First-principles data

Compound  Symmetry  Case  Functional  Energy difference ΔE with respect to the unstrained lattice [meV per atom]  Average of the two in-plane principal stresses (tension taken as positive) [GPa]
V2CAs2  R-3m  +0.75% biaxial strain in the (0001) plane  r2SCAN+D3(BJ)  1.448  2.195